Calculated properties

α-cristobalite SiO₂ cut along the (101) plane and hydroxylated to 4.9 Q³ Si–OH groups per nm², etch step (*O)3Si(NH2) + H2O(g) → (*O)2Si(NH2)(OH) + *OH (H2O breaking the Si-O back bond), 1.63 nm² supercell
functional: transition-state theory on r²SCAN+rVV10
remark: this method missed its lab check on barriers
log₁₀[k(25 °C)/s⁻¹] for reaction from the adsorbed complex: -17.4
log₁₀[k(250 °C)/s⁻¹] for reaction from the adsorbed complex: -4.7
log₁₀[k(600 °C)/s⁻¹] for reaction from the adsorbed complex: 2.1

H-terminated Si(111), reaction GeCl2(g) + H* → GeHCl2* (insertion in a surface bond) at a surface Si atom, surface cell area 1.15 nm²
functional: transition-state theory on ωB97M-V//r²SCAN+rVV10
remark: not checked against measurements
lg(k/s⁻¹), adsorbed state → TS, at 800 °C: 6.4
lg(k/s⁻¹), adsorbed state → TS, at 1000 °C: 7.3

β-Si₃N₄(0001) functionalized with 6.0 NH₂ and 6.0 NH per square nanometer, reaction N-SiH(NMe2)2* + NH3 + NH3 → N-SiH(NH2)(NMe2)* + HNMe2 + NH3 (co-reactant's ligand exchange; following N-H* + SiH(NMe2)3 → N-SiH(NMe2)2* + HNMe2; the grafted Si is bonded to one NH of the surface), 1.50 nm² surface cell
functional: transition-state theory on HSE06-D3(BJ)//r²SCAN+rVV10 with a ωB97M-V cluster correction
remark: r2SCAN+rVV10 missed its lab check on barriers
log10(k_f/s⁻¹) at 100 °C starting from the adsorbed pre-reaction complex: -13.4
log10(k_f/s⁻¹) at 200 °C starting from the adsorbed pre-reaction complex: -8.7
log10(k_f/s⁻¹) at 300 °C starting from the adsorbed pre-reaction complex: -5.6
log10(k_f/s⁻¹) at 400 °C starting from the adsorbed pre-reaction complex: -3.5

slab of Ge(111) whose top-layer atoms are each capped with one H, etch step (*Ge)3Ge(OH) + H2O(g) + NH3(g) → (*Ge)2Ge(OH)2 + *GeH + NH3(g) (H2O breaking the Ge-Ge back bond, with NH3 as the proton's relay), 1.25 nm² supercell
functional: transition-state theory on RPBE//r²SCAN+rVV10
remark: r2SCAN+rVV10 missed its lab check on barriers
log₁₀[k(25 °C)/s⁻¹] for reaction from the adsorbed complex: -36.8
log₁₀[k(250 °C)/s⁻¹] for reaction from the adsorbed complex: -16.2

hydroxylated m-HfO₂ ((1̄11)) with surface densities of 2.3 terminal OH, 2.3 bridging OH and 2.3 H₂O per nm², reaction O-H* + AlMe3 → O-AlMe2* + CH4 (first ligand exchange), surface cell area 1.31 nm²
functional: transition-state theory on r²SCAN+rVV10
remark: this method missed its lab check on barriers; other bonds change too
lg(k/s⁻¹), adsorbed state → TS, at 100 °C: 7.6
lg(k/s⁻¹), adsorbed state → TS, at 200 °C: 8.8
lg(k/s⁻¹), adsorbed state → TS, at 300 °C: 9.6
lg(k/s⁻¹), adsorbed state → TS, at 400 °C: 10.2